First-principles data

1. gaseous TiCp(OMe)2, name: (cyclopentadienyl)dimethoxotitanium: binary-encounter-Bethe (BEB) theory on Hartree-Fock orbitals with an ωB97M-V threshold (remark: not checked against measurements; Hartree-Fock's electronic state may differ from DFT's) total electron-impact ionization cross section at 8 eV 0.435 Å², total electron-impact ionization cross section at 10 eV 1.16 Å², total electron-impact ionization cross section at 12 eV 2.15 Å², total electron-impact ionization cross section at 15 eV 4.14 Å², total electron-impact ionization cross section at 20 eV 8.57 Å², total electron-impact ionization cross section at 30 eV 15.5 Å²
2. H–H bond breaking (H₂* → 2 H*) on Ir(111) at an acac precoverage of 3.1 per nm², 1.61 nm² cell, acac: acetylacetonate: harmonic transition-state theory on optB88-vdW//rev-vdW-DF2 (remark: the same calculation in rev-vdW-DF2 missed its lab check on clean surfaces' barriers; the layer has a lower arrangement that the search missed; the search may have missed a lower arrangement of the layer; no saddle, as the path falls straight to the products) log10 of the unblocked reaction probability per gas-surface encounter at 300 °C (no blocking by the layer) -1.9